CaPt$_{2}$Ga$_{2}$ (P4/nmm) by PET-MAD-S 1.6 (machine-learned potential) → shear modulus (VRH average) 20.64 GPa, Hill-averaged Young's modulus 57.71 GPa, single-crystal elastic constant C11 113.0 GPa, single-crystal elastic constant C12 68.97 GPa, single-crystal elastic constant C13 104.2 GPa, single-crystal elastic constant C33 147.3 GPa
MgGa2Se4 (P-42m) by PBEsol → shear modulus (VRH average) 19.61 GPa, Hill-averaged Young's modulus 50.66 GPa, single-crystal elastic constant C11 62.75 GPa, single-crystal elastic constant C12 45.18 GPa, single-crystal elastic constant C13 26.82 GPa, single-crystal elastic constant C33 50.68 GPa
NbAu (Cmme) by SevenNet-l3i5 (machine-learned potential) (remark: doubtful: it relaxed to a cell whose proportions differ from the given one's by over 8%) → shear modulus (VRH average) 16.21 GPa, Hill-averaged Young's modulus 47.17 GPa, Poisson's ratio (Hill) 0.455, polycrystalline longitudinal sound velocity 3.836 km/s, speed of sound (shear waves, polycrystal) 1.103 km/s, elastic-constant Debye temperature T$_{D}$ 142.7 K
BSi$_{2}$P (I$\bar{4}$2d) by PBEsol → shear modulus (VRH average) 96.39 GPa, Hill-averaged Young's modulus 229.5 GPa, single-crystal elastic constant C11 221.5 GPa, single-crystal elastic constant C12 75.52 GPa, single-crystal elastic constant C13 74.71 GPa, single-crystal elastic constant C33 219.3 GPa
CdZnSi2As4 (I-4) by r²SCAN → shear modulus (VRH average) 41.10 GPa, Hill-averaged Young's modulus 103.8 GPa, single-crystal elastic constant C11 112.5 GPa, single-crystal elastic constant C12 51.06 GPa, single-crystal elastic constant C13 55.74 GPa, single-crystal elastic constant C33 104.8 GPa
ZnBi$_{2}$O$_{4}$ (C2/m) by SevenNet-l3i5 (machine-learned potential) → shear modulus (VRH average) 23.89 GPa, Hill-averaged Young's modulus 61.44 GPa, Poisson's ratio (Hill) 0.286, polycrystalline longitudinal sound velocity 3.105 km/s, speed of sound (shear waves, polycrystal) 1.700 km/s, elastic-constant Debye temperature T$_{D}$ 225.4 K
InTiO$_{2}$ (C2/m) by MACE-MPA-0 (machine-learned potential) → shear modulus (VRH average) 37.61 GPa, Hill-averaged Young's modulus 100.8 GPa, single-crystal elastic constant C11 141.2 GPa, single-crystal elastic constant C12 59.91 GPa, single-crystal elastic constant C13 85.96 GPa, single-crystal elastic constant C33 244.7 GPa
rhombohedral InGaAl3Sb5 (R3m) by PBEsol → shear modulus (VRH average) 27.07 GPa, Hill-averaged Young's modulus 68.95 GPa, single-crystal elastic constant C11 91.21 GPa, single-crystal elastic constant C12 32.96 GPa, single-crystal elastic constant C13 27.53 GPa, single-crystal elastic constant C33 98.09 GPa
Al4SbTe3 (I4/mmm) by PET-MAD-S 1.6 (machine-learned potential) → shear modulus (VRH average) 42.73 GPa, Hill-averaged Young's modulus 105.1 GPa, single-crystal elastic constant C11 140.8 GPa, single-crystal elastic constant C12 25.49 GPa, single-crystal elastic constant C13 28.21 GPa, single-crystal elastic constant C33 137.8 GPa
Au$_{3}$In$_{4}$Bi$_{3}$ (P3m1) by PET-MAD-S 1.6 (machine-learned potential) → shear modulus (VRH average) 5.50 GPa, Hill-averaged Young's modulus 15.95 GPa, single-crystal elastic constant C11 59.24 GPa, single-crystal elastic constant C12 52.61 GPa, single-crystal elastic constant C13 47.51 GPa, single-crystal elastic constant C33 71.95 GPa
trigonal RbK3Na2As2 (P3m1) by PBEsol → shear modulus (VRH average) 10.19 GPa, Hill-averaged Young's modulus 25.30 GPa, single-crystal elastic constant C11 33.56 GPa, single-crystal elastic constant C12 11.19 GPa, single-crystal elastic constant C13 8.53 GPa
FrCsMn$_{2}$Br$_{6}$ (P$\bar{6}$m2) by r²SCAN (remark: not the ground state) → shear modulus (VRH average) 6.65 GPa, Hill-averaged Young's modulus 17.34 GPa, highest phonon frequency at q = 0 for the cell used in the calculation 221.9 cm-1, maximum local spin moment 4.601 μB, orbital magnetic moment μ$_{L}$ of the most magnetic species 0.013 μB, E$_{mix}$ (ref. FrMnBr$_{3}$ and CsMnBr$_{3}$, both P63/mmc) 0.308 meV per atom
K$_{4}$Si$_{2}$As$_{3}$P (Cm) by MACE-MPA-0+D3(BJ) (machine-learned potential) → shear modulus (VRH average) 9.98 GPa, Hill-averaged Young's modulus 27.18 GPa, highest phonon frequency at q = 0 for the cell used in the calculation 420.5 cm-1, E$_{mix}$ (ref. K$_{2}$SiP$_{2}$ and K$_{2}$SiAs$_{2}$, both Ibam) 2.671 meV per atom, Poisson's ratio (Hill) 0.362, polycrystalline longitudinal sound velocity 4.074 km/s
Ba$_{4}$Cu$_{3}$AuAs$_{4}$ (Imm2) by MACE-MPA-0 (machine-learned potential) → shear modulus (VRH average) 32.02 GPa, Hill-averaged Young's modulus 78.71 GPa, highest phonon frequency at q = 0 for the cell used in the calculation 171.2 cm-1, E$_{mix}$ (ref. BaCuAs and BaAuAs, both P63/mmc) 4.411 meV per atom, Poisson's ratio (Hill) 0.229, polycrystalline longitudinal sound velocity 3.744 km/s
Hf2Pt2AlSb (I-42d) by PBEsol → shear modulus (VRH average) 68.21 GPa, Hill-averaged Young's modulus 178.0 GPa, single-crystal elastic constant C11 227.3 GPa, single-crystal elastic constant C12 116.0 GPa, single-crystal elastic constant C13 113.8 GPa
IrIn6Se2S (P1) by SevenNet-l3i5 (machine-learned potential) → shear modulus (VRH average) 8.77 GPa, Hill-averaged Young's modulus 23.94 GPa, Poisson's ratio (Hill) 0.364
Hf3Co2Ge3 (Cmcm) by SevenNet-0 (machine-learned potential) → shear modulus (VRH average) 39.62 GPa, Hill-averaged Young's modulus 110.0 GPa, highest phonon frequency at q = 0 for the cell used in the calculation 280.4 cm-1, Poisson's ratio (Hill) 0.389, polycrystalline longitudinal sound velocity 4.398 km/s, speed of sound (shear waves, polycrystal) 1.877 km/s
FeCoNi$_{8}$ (P4/m) by EAM (force field) → shear modulus (VRH average) 76.95 GPa, Hill-averaged Young's modulus 200.9 GPa, highest phonon frequency at q = 0 for the cell used in the calculation 316.6 cm-1, E$_{mix}$ (ref. CoNi$_{4}$ and FeNi$_{4}$, both I4/m) -0.218 meV per atom, Poisson's ratio (Hill) 0.305, polycrystalline longitudinal sound velocity 5.576 km/s
Zn$_{2}$Sn$_{2}$P$_{3}$Sb (C2) by PBEsol → shear modulus (VRH average) 35.39 GPa, Hill-averaged Young's modulus 89.82 GPa, Poisson's ratio (Hill) 0.269
ZrSi$_{2}$ (zirconium disilicide) (P2$_{1}$/m) by SevenNet-l3i5 (machine-learned potential) → shear modulus (VRH average) 68.98 GPa, Hill-averaged Young's modulus 175.3 GPa, Poisson's ratio (Hill) 0.271, polycrystalline longitudinal sound velocity 6.737 km/s, speed of sound (shear waves, polycrystal) 3.776 km/s, elastic-constant Debye temperature T$_{D}$ 487.9 K [lab value: ZrSi2 (Cmcm): Poisson's ratio 0.22, Debye temperature 678 K; ZrSi2 (orthorhombic, Cmcm): Young's modulus 234.8 GPa]
Co$_{3}$RhTe$_{4}$Br$_{4}$ (R3m) by rVV10 → shear modulus (VRH average) 16.42 GPa, Hill-averaged Young's modulus 42.69 GPa, single-crystal elastic constant C11 95.78 GPa, single-crystal elastic constant C12 34.99 GPa, single-crystal elastic constant C13 15.31 GPa, single-crystal elastic constant C33 38.17 GPa
Bi$_{4}$S$_{5}$Se (C2/m) by PET-OMat-S+D3(BJ) (machine-learned potential) → shear modulus (VRH average) 17.62 GPa, Hill-averaged Young's modulus 45.09 GPa, Poisson's ratio (Hill) 0.279, polycrystalline longitudinal sound velocity 2.976 km/s, speed of sound (shear waves, polycrystal) 1.647 km/s, elastic-constant Debye temperature T$_{D}$ 181.0 K
TaNb$_{3}$AsP$_{3}$ (C2) by PET-OMat-S (machine-learned potential) → shear modulus (VRH average) 102.2 GPa, Hill-averaged Young's modulus 258.4 GPa, Poisson's ratio (Hill) 0.265
CdAt$_{2}$ (C2/m) by rVV10 → shear modulus (VRH average) 8.27 GPa, Hill-averaged Young's modulus 21.86 GPa, Poisson's ratio (Hill) 0.322
Cu$_{2}$LaSbO$_{2}$SSe (Imm2) by SevenNet-l3i5+D3(BJ) (machine-learned potential) → shear modulus (VRH average) 35.36 GPa, Hill-averaged Young's modulus 93.37 GPa, highest phonon frequency at q = 0 for the cell used in the calculation 534.9 cm-1, E$_{mix}$ (ref. Cu$_{2}$Sb$_{2}$O$_{2}$SSe and Cu$_{2}$La$_{2}$O$_{2}$SSe, both P4mm) -35.37 meV per atom, Poisson's ratio (Hill) 0.320, polycrystalline longitudinal sound velocity 4.439 km/s
Zr$_{3}$TiAs$_{4}$ (P3m1) by MACE-MPA-0 (machine-learned potential) → shear modulus (VRH average) 78.76 GPa, Hill-averaged Young's modulus 192.5 GPa, single-crystal elastic constant C11 192.7 GPa, single-crystal elastic constant C12 54.42 GPa, single-crystal elastic constant C13 87.49 GPa, single-crystal elastic constant C33 200.7 GPa
ZnAlSbTe (R3m) by PET-OMAD-S (machine-learned potential) → shear modulus (VRH average) 26.81 GPa, Hill-averaged Young's modulus 68.05 GPa, single-crystal elastic constant C11 88.72 GPa, single-crystal elastic constant C12 31.09 GPa, single-crystal elastic constant C13 25.86 GPa, single-crystal elastic constant C33 98.72 GPa
CuAgO$_{2}$ (I4$_{1}$22) by SevenNet-0 (machine-learned potential) → shear modulus (VRH average) 11.94 GPa, Hill-averaged Young's modulus 34.63 GPa, E$_{mix}$ (ref. AgO and CuO, both P42/mmc) 15.16 meV per atom, Poisson's ratio (Hill) 0.451
CaLaCo$_{4}$Ge$_{4}$ (P4/mmm) by PET-OMat-S (machine-learned potential) → shear modulus (VRH average) 55.91 GPa, Hill-averaged Young's modulus 141.0 GPa, single-crystal elastic constant C11 176.4 GPa, single-crystal elastic constant C12 56.55 GPa, single-crystal elastic constant C13 73.55 GPa, single-crystal elastic constant C33 129.3 GPa
PtAl$_{2}$In$_{2}$Ga (P$\bar{4}$m2) by MACE-MPA-0 (machine-learned potential) → shear modulus (VRH average) 21.32 GPa, Hill-averaged Young's modulus 58.00 GPa, E$_{mix}$ (ref. PtAl$_{4}$Ga and PtIn$_{4}$Ga, both P4/mmm) 75.25 meV per atom, Poisson's ratio (Hill) 0.360, polycrystalline longitudinal sound velocity 3.666 km/s, speed of sound (shear waves, polycrystal) 1.712 km/s
Sc$_{5}$Bi$_{3}$S (P6$_{3}$/mcm) by MACE-MPA-0 (machine-learned potential) → shear modulus (VRH average) 36.66 GPa, Hill-averaged Young's modulus 94.82 GPa, single-crystal elastic constant C11 136.4 GPa, single-crystal elastic constant C12 55.56 GPa, single-crystal elastic constant C13 47.59 GPa, single-crystal elastic constant C33 117.0 GPa
Hf2Zr3TiIn2 (Fmmm) by PET-OMat-S (machine-learned potential) → shear modulus (VRH average) 46.50 GPa, Hill-averaged Young's modulus 118.9 GPa, highest phonon frequency at q = 0 for the cell used in the calculation 189.6 cm-1, E$_{mix}$ (ref. HfTi$_{2}$In and HfZr$_{2}$In, both P4/mmm) 15.10 meV per atom, Poisson's ratio (Hill) 0.278, polycrystalline longitudinal sound velocity 4.151 km/s